compound	symmetry	method	result
KLi2FeO3	Cmcm	r2SCAN+U, by a search for non-collinear orders	net magnetic moment (non-collinear calculation) 0.00 μB per formula unit
Nd3Th8	R-3m	r²SCAN	G 30 GPa; elastic modulus (E) 76 GPa
AgGa2Te3I	Cm	r²SCAN	magnetic moment 0.00 μ_B/atom
Pd3Se8	R-3	r²SCAN	ΔHf -0.23 eV per atom
NaBiHf2O6	Imm2	HSE06	magnetic moment 0.00 μ_B/atom
ZrIr	Cmcm	r²SCAN	G 70 GPa; elastic modulus (E) 188 GPa
Li2BaTe2	Pnma	r²SCAN	incompressibility 29 GPa
ScFeP	Pnma	r²SCAN	incompressibility 133 GPa